Simulation summary

- TaWGeSi3 (P4mm, #99), +1.6% isotropic strain within the (100) plane: AM05 calculated bandgap energy 0.00 eV
- InAu2Sb (Pm, #6), ε = +1.5% along [010], all other strain components zero: HSEsol+SOC (remark: doubtful: it relaxed to a cell whose proportions differ from the given one's by over 8%) calculated bandgap energy 0.00 eV
- Cs2Sn2BrCl5 (Cm, #8): LDA calculated bandgap energy 2.40 eV
- MoCl3 (R-3c, #167): PBE0 (remark: not the ground state) net magnetization 0.75 μB/atom
- PdIrGeSi (Cmmm): r2SCAN V/N 14.8 Å3/atom
- AgCu2Cl4 (I-4, #82): r2SCAN calculated density 3.823 g/cm³, avg. NN distance r_NN 2.317 Å, length of lattice vector a 5.683 Å, lattice parameter c 10.13 Å, average distance from the Cl site to its 3 nearest neighbors 2.374 Å
- Hg2GeSiBi4 (I-4, #82): r2SCAN V/N 34.5 Å3/atom
- Sn3Si4Ge7 (R3m, #160): PET-MAD-S 1.6 (machine-learned potential) (remark: without LO-TO splitting) top zone-centre optical mode 398 cm-1
- MoNi3 (Pm-3n, #223): PBEsol isotropic shear modulus μ (Hill approximation) 44.29 GPa, aggregate Young's modulus Y (VRH) 125.5 GPa, C11 471.5 GPa, C12 140.3 GPa, C44 10.15 GPa, VRH Poisson's ratio 0.417
- ZnHg3S4 (I-42m): r2SCAN V/N 24.2 Å3/atom
- NaCu2AsTe4 (I-42m, #121): HSE06 (remark: doubtful) electron band mass 0.56 m_e
- Al4P3As (P-4m2, #115), -1% isotropic strain within the (001) plane: r2SCAN (remark: without LO-TO splitting) top zone-centre optical mode 478 cm-1
- Cs3RbH4Po4 (Imm2): PBEsol formation energy referenced to the Amm2 phases of RbHPo and CsHPo 2.056 meV/atom
- Hf2CSe (R3m): MACE-MPA-0 (machine-learned potential) E_form -1.17 eV/atom
- VSe (P6_3/mmc, #194), -1.6% isotropic strain within the (0001) plane: HSE06 (remark: not the ground state) net magnetization 1.50 μB/atom
- Pb2Zn2Se3Te (Cm, #8): optPBE-vdW (remark: doubtful: it includes the strain energy of another functional's geometry) E_form -0.50 eV/atom
- Ti2CrH2 (I4/mmm): r2SCAN calculated density 5.056 g/cm³, avg. NN distance r_NN 2.049 Å, length of lattice vector a 3.124 Å, lattice parameter c 10.08 Å, average distance from the Cr site to its 8 nearest neighbors 2.633 Å
- D019 Ti3Sn: r2SCAN (remark: without LO-TO splitting) top zone-centre optical mode 272 cm-1
- NiPt5Rh2 (I4/mmm, #139): r2SCAN calculated density 17.82 g/cm³, avg. NN distance r_NN 2.733 Å, length of lattice vector a 5.471 Å, lattice parameter c 7.721 Å, average distance between Ni and its 12 nearest neighbours 2.734 Å, average distance between Pt and its 12 nearest neighbours 2.734 Å
- MgZnO2 (R3m, #160), (0001) plane strained biaxially by -1.5%, remaining dimensions unchanged: r2SCAN calculated bandgap energy 2.03 eV [expt.: Mg0.5Zn0.5O (alloy): band gap = 4.5 eV (film, metastable solid solution)]
- CaCdCu4O6 (Pmm2, #25): LDA electronic DOS in a window of about ±0.4 eV centered on the Fermi energy 0.286 states/eV per atom
- Zn2Mg2SeTe3 (R3m, #160): MS1 V/N 29.5 Å3/atom
- LaScTa2O8 (C2, #5), -2% isotropic strain within the (100) plane: PBEsol energy relative to the unstrained structure 9.735 meV/atom, average in-plane stress (σ_xx + σ_yy)/2 (tensile > 0) -6.588 GPa
- FrCs3I4 (Cmmm): N12 isotropic shear modulus μ (Hill approximation) 3.93 GPa, aggregate Young's modulus Y (VRH) 10.05 GPa, VRH Poisson's ratio 0.279, v_L (polycrystal) 1.819 km/s, v_t (polycrystal) 1.007 km/s